* BaMg3 (Fm-3m), (110) surface, 5.5 Å film: N12-SX (remark: doubtful: it includes the strain energy of another functional's geometry) γ_surf 0.55 J/m^2